Simulation summary

At the RPBE level, a neutral Te vacancy (site 2 of 2) in WMoS3Te (space group P3m1) (36-atom cell) shows a calculated gap between filled and empty levels of 0.000 eV.
At the GGA-PBEsol level, the P_As defect in CuAu-I-type Ga2SbAs (1-in-8 replacement) shows a calculated gap between filled and empty levels of 0.000 eV.